First-principles data

Formula & Symmetry & System & Functional & Remark & Result \\
\hline
chalcopyrite Ga$_{2}$AsP (102) surface & I-42d & - & r2SCAN meta-GGA & - & surface energy 0.81 J/m2 \\
LiYMgN2 & P3m1 & (11-20) surface & r2SCAN meta-GGA & - & surface energy 1.78 J/m2 \\
TiRhSi (201) surface & Pnma & - & r2SCAN meta-GGA & - & surface energy 2.37 J/m2 \\
Lu$_{7}$HfW$_{11}$SbO$_{48}$ & P1 & - & r2SCAN meta-GGA & - & volume 19.9 Å³/atom \\
HgZr$_{4}$N$_{3}$ (10-10) surface & P6$_{3}$/mmc & - & r2SCAN meta-GGA & - & work function 3.18 eV \\
SrTi2Ta4N10 & Cm & - & r2SCAN meta-GGA & - & net magnetic moment 0.00 μB/atom \\
hexagonal dysprosium hydroxide & - & - & r2SCAN+rVV10, without spin-orbit coupling, over all directions & - & mean electron effective mass 0.59 m_e \\
Si5As3H & P-3m1 & - & r2SCAN meta-GGA & - & calculated band gap 1.15 eV \\
CsSc$_{2}$Zr$_{2}$N$_{5}$ & R-3m & - & r2SCAN meta-GGA & - & volume 13.9 Å³/atom \\
TiV$_{2}$N$_{3}$ & Immm & - & r2SCAN meta-GGA & - & shear modulus 184 GPa; Young's modulus 450 GPa \\
Ti$_{7}$Ge$_{16}$OsO$_{48}$ & P2 & - & HSE06 hybrid DFT & the magnetic order is undecided & largest atomic moment 1.01 μB; magnetisation 0.03 T \\
Y$_{2}$NiCrO$_{6}$ & P2$_{1}$/c & - & r2SCAN+U & - & shear modulus 87 GPa; Young's modulus 227 GPa \\
In$_{3}$GaO$_{6}$ & Pna2$_{1}$ & - & HSE06 hybrid DFT & - & calculated band gap 2.88 eV \\
hexagonal KMo10S26Ti3 & #174 & double counting: fixed, kelvin: 600 & r2SCAN+DMFT at 600 K with a fixed double counting & - & magnetic ions' share of the states at the poorer edge of the gap by DMFT, taken as 0 if there is no gap or a wide band sets it 0.00 % \\
InGaSb$_{2}$ & Pmc2$_{1}$ & - & r2SCAN+rVV10 & - & bulk modulus 50 GPa \\
CsLuScThTe$_{2}$ & P4mm & - & r2SCAN meta-GGA & - & bulk modulus 40 GPa \\